Compound  Space group  System  Functional  Remark  Result
Fe2Rh8Zn2Sn3Pb  I4/mmm  -  r2SCAN meta-GGA  -  heat of formation -0.35 eV/atom
(11-20)-oriented Pb3S3SeSn surface  R3m, rhombohedral  6.3 Å film  HSE06 hybrid DFT  doubtful: the cell's symmetry or starting geometry may have kept it from a lower structure  computed direct band gap 1.167 eV
(110)-oriented Mo3W2 surface  I4/mmm, tetragonal  8.9 Å film  GGA-PBEsol  -  WF 4.81 eV
Ag8As  I4/mmm, tetragonal  lithium dopant on a silver site (next to 11 Ag and 1 As), 1 in 24  r2SCAN meta-GGA  -  substitution energy E_sub -0.62 eV